DFT results

Crystal	Symmetry	System	observed	Theory	Work function [eV]
Mo4 Ta1	I4/mmm	(114) surface	-	r²SCAN	3.89
Ti4Ge3Si	P21/m	(014) surface	-	r²SCAN	4.37
NdRhCu	Imma	(001) surface	-	r²SCAN	3.26
Au1 In3 Sr1	I4mm	(110) surface	-	r²SCAN	3.62
In2 Ir2 Mg3	R-3m	(01-15) surface	-	r²SCAN	3.81
Al1 C1 Y1	Cmcm	(011) surface	-	r2SCAN+rVV10	3.23
alpha-WB	-	(112) surface	-	PBEsol	4.89
alpha-Ta5Si3	I4/mcm	(321) surface	-	r²SCAN	4.29
Tm2CdGe2	P4/mbm	(110) surface	-	r²SCAN	3.82
Ca1 Cu5	P6/mmm	(11-20) surface	-	r²SCAN	3.88
Ba1 In1 Pd2 Sn1	P4/nmm	(103) surface	-	r²SCAN	3.40
Ag6MnCl12	R-3	(0001) surface	-	r2SCAN+rVV10	6.58
TaB	Cmcm	(150) surface	TaB (Cmcm): work function 2.9 eV	r²SCAN	4.62
Cu3 Pd2 Tb1	P6/mmm	(11-21) surface	-	r²SCAN	4.09
Cu1 La2 Sb4	P-4m2	(110) surface	-	r2SCAN+rVV10	4.16
Ca1 In2 Ni1	Cmcm	(130) surface, NM calculation	-	r²SCAN	3.67